{"formula": "rhombohedral InAlPAs", "sg": "No. 160", "case": "ε_biax = +1% in the (0001) plane", "xc": "r2SCAN meta-GGA", "strain energy [meV atom⁻¹]": 2.314, "⟨σ_∥⟩ (tension positive) [GPa]": 1.534}
{"formula": "Mg2Pb3S3Se2", "sg": "R-3m", "case": "-2% biaxial strain in the (10-10) plane", "xc": "MACE-MPA-0 (machine-learned potential)", "strain energy [meV atom⁻¹]": 5.374, "⟨σ_∥⟩ (tension positive) [GPa]": -1.773}
{"formula": "orthorhombic GeSe", "case": "ε_biax = -1.5% in the (001) plane", "xc": "rVV10", "strain energy [meV atom⁻¹]": 1.364, "⟨σ_∥⟩ (tension positive) [GPa]": -0.596}
{"formula": "orthorhombic Ba3Sr4O7", "sg": "No. 71", "case": "-2.4% [001] uniaxial strain", "xc": "optB88-vdW", "strain energy [meV atom⁻¹]": 4.410, "axial stress under uniaxial loading (tensile positive) [GPa]": -3.030}